Simulation summary

LDA predicts that a vdW heterojunction of 1L SnSe2 on 1L ZrSe2 with antiparallel AbC-BaC stacking order (site letters run upward, cations lowercase and anions uppercase, layers constrained to equal in-plane lattice constants) (remark: not checked against measurements) has a VBM energy with the top-side vacuum level set to zero of -5.805 eV and a conduction-band minimum (CBM) measured from the upper-surface vacuum level of -5.544 eV.

LDA gives an antiparallel bilayer of CdI2-type CaCl2 on InSe in AbbA CbA stacking (site letters run upward, cations lowercase and anions uppercase, layers constrained to equal in-plane lattice constants) (remark: not checked against measurements) a VBM energy with the top-side vacuum level set to zero of -5.989 eV and a conduction-band minimum (CBM) measured from the upper-surface vacuum level of -4.342 eV.